InGe in P4/mmm, no. 123
functional: PBEsol
remark: doubtful: the k-mesh, or the interpolation on it, may be too coarse
energy of mixing from In and Ge in the I4/mmm structure: 43.76 meV/atom